First-principles data

crystal & space group & theory & unit-cell edge length a [Å] & unit-cell edge length b [Å] & c lattice constant [Å] \\
\hline
Al$_{14}$Pt$_{2}$La$_{3}$Eu & Imm2 & PBE+U & 6.185 & 6.193 & 21.88 \\